Simulation summary

| Formula | Symmetry | System | Method | Remark | ΔE_sub [eV] |
|---|---|---|---|---|---|
| OsRbCsO4 | #82 | K-on-Rb substitution, substituted fraction x = 1/4 | HSE | doubtful: it includes the strain energy of another functional's geometry | -0.02 |
| MgO2 | Pa-3 | Br substituting for O, 1 in 32 | BLYP | doubtful: it includes the strain energy of another functional's geometry | 4.00 |
| MoWGe2Si2 | #38 | Mn-on-W substitution, substituted fraction x = 1/6 | MACE-MPA-0 (machine-learned potential) | - | 0.27 |
| γ-trititanium pentoxide | #15 | Ru-on-Ti substitution (site 2 of 2), substituted fraction x = 1/12 | HSE | doubtful: the cell isn't fully relaxed | 2.80 |